Simulation summary

When Ag2ZnGeTe4 in I-4 is calculated with HSE06+D3, the theoretical least direct gap is 1.05 eV, the density is 6.17 g/cm³ and the energy above competing phases is 20 meV/atom. When trigonal YOF is calculated with BSE on r²SCAN, the linear dichroism of the F K edge is 0.97 Mb and the depth of the F K edge's first peak under the conduction band by the Bethe-Salpeter equation is 0.8 eV. We ran hybrid DFT (HSE06) on K8Pd6SiSe12F6 in R-3m and found that its magnetic moment is 0.00 μB/atom. We ran HSE06+D3, of the electrons alone, at long wavelengths on RhTeI in R3m and found that its birefringence is 0.786 and its refractive index is 3.464. We ran Boltzmann equation in PET-MAD, on a structure that the potential relaxed and DFT didn't on KNaGa2BiSb7 in Pmn21 (temperature: 300) and found that its share of the lattice thermal conductivity that is tunnelling between modes at 300 K by the Boltzmann equation in a learned potential is 18.74 %, its share of the heat-carrying phonons' scattering that is by four-phonon collisions at 300 K by the Boltzmann equation in a learned potential is 17.8 %, its free path beyond which half of the heat is carried at 300 K by the Boltzmann equation in a learned potential is 6.7 nm, its lattice thermal conductivity along a at 300 K by the Boltzmann equation in a learned potential is 1.05 W/(m K), its lattice thermal conductivity along b at 300 K by the Boltzmann equation in a learned potential is 0.26 W/(m K) and its lattice thermal conductivity along c at 300 K by the Boltzmann equation in a learned potential is 0.29 W/(m K). When As2Te2S in R-3m (start: r²SCAN) is calculated with G0W0@r²SCAN, the least direct gap by G0W0 from r2SCAN is 1.04 eV and the excess of the least direct gap over the band gap by G0W0 from r2SCAN is 0.10 eV. We ran DFT (r2SCAN) on rutile RhO2 (remark: the magnetic order is undecided) and found that its largest atomic moment is 0.33 μB, its magnetisation is 0.27 T, its size of the spin polarisation at Fermi level is 22 % and its lead of parallel spins over the best other order is 1 meV per magnetic atom. When Mn3Ta6O11 in P-3m1 is calculated with r²SCAN+U, the bulk modulus is 202 GPa. We ran HSE06+D3 on CuN3 in I41/amd and found that its theoretical band gap is 2.71 eV. Measurements on CuN3 (I41/a) find a band gap of 4.17 eV. When Ga2SnS3 in P3m1 is calculated with r²SCAN+rVV10, the shear modulus is 17 GPa and the Young's modulus is 42 GPa. When Li2ZnGa2O5 in Cm is calculated with hybrid DFT (HSE06), the theoretical least direct gap is 2.89 eV, the density is 4.50 g/cm³ and the energy above competing phases is 43 meV/atom. When α-Li2IrO3 is calculated with r²SCAN+rVV10, the magnetic moment is 0.00 μB/atom. When Ag2AuCrS4 in Pbam is calculated with DFT (r2SCAN), the shear modulus is 23 GPa and the Young's modulus is 60 GPa. We ran r²SCAN+rVV10 on CsGa6Sb7 in P21 and found that its magnetic moment is 0.00 μB/atom. We ran r²SCAN+U on Co3Cm5NbO13 in P21 and found that its formation energy is -2.88 eV/atom. When Na2Cd3GeTe3Se3 in P1 is calculated with DFT (r2SCAN), the bulk modulus is 27 GPa.